First-principles data

MoWO6, sheet
functional: HSE06
remark: doubtful
ionization potential: 9.01 eV

Hf3ZrO8 [Pmm2]
functional: LDA
lattice constant a: 3.536 Å
lattice constant b: 7.071 Å
lattice constant c: 5.085 Å
density: 9.855 g/cm³
mean distance to the nearest neighbour: 2.055 Å
shortest distance from Zr to its first shell of neighbours: 2.068 Å

Ge3Si5 [Cmm2], +0.8% [010] uniaxial strain
functional: MACE-MPA-0 (machine-learned potential)
lowest optical phonon at the zone centre (negative if imaginary): 106.4 cm⁻¹

zinc blende cadmium sulfide
functional: PBE+D4
calculated band gap: 1.12 eV
experiment: band gap 2.42 eV (sphalerite, 298 K)

Hg2GeSe4 [I-4], (100)-plane biaxial strain: +1.5%, cell clamped out of plane
functional: LDA
energy relative to the unstrained cell: 2.899 meV/atom
mean in-plane stress, positive in tension: 1.177 GPa

α-NaAlO2 [R-3m], -1.2% biaxial strain in the (0001) plane
functional: PET-OMat-S (machine-learned potential)
volume: 9.6 Å³/atom

Ga4ZnCdO8 [C2/m], (001) in-plane biaxial strain of +1%
functional: PBE
longest distance from Zn to its first shell of neighbours: 2.199 Å
strain normal to the (001) plane: -0.780 %

perovskite BiSrO3, (001) in-plane biaxial strain of +4.5%
functional: r2SCAN
longest distance from Bi to its first shell of neighbours: 2.431 Å
strain normal to the (001) plane: -2.868 %

Al4Cu15 [P4/mmm], (001) in-plane biaxial strain of -3%
functional: r2SCAN
strain normal to the (001) plane: 4.054 %

V3TiO8 [Cmmm]
functional: r2SCAN
density of states within about 0.4 eV of the Fermi level: 0.446 states/eV per atom
spin polarisation near the Fermi level: 99.81 %
largest spin moment on one atom: 0.884 μB

Pb2ZnSe3 [P-3m1]
functional: PET-MAD-S 1.6 (machine-learned potential)
elastic constant C11: 64.71 GPa
elastic constant C12: 59.32 GPa
elastic constant C13: 44.08 GPa
elastic constant C33: 93.39 GPa
elastic constant C44: 23.30 GPa

SiSn [P63mc], P = 8 GPa
functional: GFN1-xTB (tight binding)
volume: 24.8 Å³/atom